Computed values

Calculations on the reaction Cl* + RuO4 → RuO4Cl* (bound by one of its O in the place of that Cl) on alpha-cristobalite SiO₂(101) with a surface Cl concentration of 4.9 atoms nm⁻² (A = 1.63 nm², P = 10 Pa) with transition-state theory on r2SCAN+rVV10 (remark: this method missed its lab check on sticking probabilities; the product can fall back, so it assumes a further step that takes 1 s) yield a log10 of the site-normalized net reaction rate in s⁻¹ at 150 °C, with competing channels neglected of -15.8, a log10 of the site-normalized net reaction rate in s⁻¹ at 250 °C, with competing channels neglected of -15.1, a log10 of the site-normalized net reaction rate in s⁻¹ at 350 °C, with competing channels neglected of -14.6 and a log10 of the site-normalized net reaction rate in s⁻¹ at 450 °C, with competing channels neglected of -14.3.
Calculations on the reaction [C4H9S]* + Hf(NO3)4 → NO3* + [C4H9S]Hf(NO3)3 at a full inhibitor layer of butanethiol (bound by BuSH + OH* → C4H9S* + H2O; 3.3 per nm²), less one molecule per cell, on amorphous HfO₂ surface with an OH density of 6.7 nm⁻² (A = 1.19 nm², P = 10 Pa) with transition-state theory on optB88-vdW//r2SCAN+rVV10 (remark: not checked against measurements; no saddle was found; one patch of a glass that a learned potential made; the products lie above the transition state; with estimated vibrations) yield a log10 of the site-normalized net reaction rate in s⁻¹ at 150 °C, with competing channels neglected of -11.5, a log10 of the site-normalized net reaction rate in s⁻¹ at 250 °C, with competing channels neglected of -5.4 and a log10 of the site-normalized net reaction rate in s⁻¹ at 350 °C, with competing channels neglected of -2.7.